{"formula": "SiO2", "case": "(0001) film, about 7 Å thick, with S for the outermost O", "xc": "HSE06@PBE", "IP [eV]": 8.0}